Computed values

At the DFT-PBE level, monoclinic MgAg2 (C2/m) shows an a-axis lattice constant of 12.44 Å, a b-axis lattice constant of 3.067 Å, a cell parameter along the c axis of 5.912 Å, a mass density of 7.224 g/cm³, a mean NN distance of 2.883 Å and a lattice angle β of the conventional cell of 102.0 deg. According to DFT-PBEsol, orthorhombic Cu2FeSnS4 (Fmm2) has an a-axis lattice constant of 7.606 Å, a b-axis lattice constant of 7.607 Å and a cell parameter along the c axis of 10.50 Å. According to DFT-PBE, tetragonal NaLaZr2O6 (I-42m) has an a-axis lattice constant of 5.736 Å, a cell parameter along the c axis of 8.388 Å, a mass density of 5.299 g/cm³, a mean NN distance of 2.195 Å and an average distance d_avg from Zr to the 6 nearest atoms of 2.102 Å. According to DFT-PBEsol, Zr_{Na} in tetragonal NaGa4 (I4/mmm) (1 in 5) has an a-axis lattice constant of 4.249 Å, a cell parameter along the c axis of 11.05 Å, a doped-site bond distance d_avg, averaged over the 16 nearest neighbours of 3.399 Å and a volumetric strain based on volume per atom of 0.151 %.